First-principles data

wurtzite aluminium nitride in No. 186, Ti-for-Al substitution (TiAl), charge state -1, 2 unpaired electrons, free-carrier scattering neglected, defect concentration 1 × 10²⁰ cm⁻³, directionally averaged; r2SCAN + T-matrix and Boltzmann transport (remark: this method missed its lab check on dopants that give free carriers; the defect's scattering is probably a little low; leaves out scattering by the defect's spin or reorientation); reduction of the lattice thermal conductivity at 300 K: 55 %; added thermal resistivity at 300 K: 3.5 m K/kW
beta-carborundum, Ti-for-C substitution (TiC), spin-1/2 defects of charge +1 at 1×10²⁰ cm⁻³, off-site Ti in a vacancy-interstitial-type geometry, free-carrier scattering omitted; PBEsol (partly with r2SCAN force constants) + T-matrix and Boltzmann transport (remark: the same calculation in r2SCAN missed its lab check on dopants that give free carriers; the defect's scattering is probably a little low; leaves out scattering by the defect's spin or reorientation; may not be converged in the phonon mesh; from a small supercell, whose images affect the defect strongly; sensitive to a small gap between the defect's levels); reduction of the lattice thermal conductivity at 300 K: 64 %; added thermal resistivity at 300 K: 3.7 m K/kW